Computed values

ScNbCo4 in #216 (+2% biaxial strain parallel to (110), zero out-of-plane strain) was studied in PBEsol, where its lowest optical phonon at the zone centre (negative if imaginary) equals 73.59 cm⁻¹.